Calculated properties

[r²SCAN] monoclinic Gd2SiO5 in No. 15, 155Gd Mössbauer spectroscopy: site-averaged isomer shift δIS (rel. to SmPd3 source) = 0.53 mm/s
[r²SCAN] orthorhombic Gd2Ti2O7 in No. 36, 155Gd Mössbauer spectroscopy: site-averaged isomer shift δIS (rel. to SmPd3 source) = 0.61 mm/s
[r²SCAN] hexagonal Gd2In in No. 194, 155Gd Mössbauer spectroscopy: site-averaged isomer shift δIS (rel. to SmPd3 source) = 0.29 mm/s
[r²SCAN] Gd4Au2O9 in Pbcn, 155Gd Mössbauer spectrum: site-averaged isomer shift δIS (rel. to SmPd3 source) = 0.53 mm/s
[r²SCAN] monoclinic Gd5Ru2 in No. 15, 155Gd Mössbauer spectroscopy: site-averaged isomer shift δIS (rel. to SmPd3 source) = 0.02 mm/s
[r²SCAN] cubic Gd16Ir4In4O in No. 216, 155Gd Mössbauer spectroscopy: site-averaged isomer shift δIS (rel. to SmPd3 source) = 0.17 mm/s
[r²SCAN] Ba5Gd8Co4O21 in I4/m, 155Gd Mössbauer spectrum: site-averaged isomer shift δIS (rel. to SmPd3 source) = 0.51 mm/s
[r2SCAN+rVV10] triclinic Gd4CoAt5 in No. 2, 155Gd Mössbauer spectroscopy: site-averaged isomer shift δIS (rel. to SmPd3 source) = 0.41 mm/s
[r²SCAN] Gd5In3 in I4/mcm, 155Gd Mössbauer spectrum: site-averaged isomer shift δIS (rel. to SmPd3 source) = 0.33 mm/s
[r²SCAN] monoclinic Gd4FeO4Se4 in No. 12, 155Gd Mössbauer spectroscopy: site-averaged isomer shift δIS (rel. to SmPd3 source) = 0.53 mm/s
[r²SCAN] Gd2W3O12 in Pba2, 155Gd Mössbauer spectrum: site-averaged isomer shift δIS (rel. to SmPd3 source) = 0.57 mm/s
[r²SCAN] monoclinic Gd5As2O10I in No. 12, 155Gd Mössbauer spectroscopy: site-averaged isomer shift δIS (rel. to SmPd3 source) = 0.54 mm/s